Calculated properties

Calculations on the monoclinic CuGaSSe (010) surface in Cc (3.8 Å thick film) with DFT-LDA yield an ionization potential of 5.79 eV.
With BLYP, we obtain for the (010) facet of orthorhombic gallium aluminum nitride (GaAl2N3) in Imm2 (18.7 Å thick film) an ionization potential of 5.41 eV.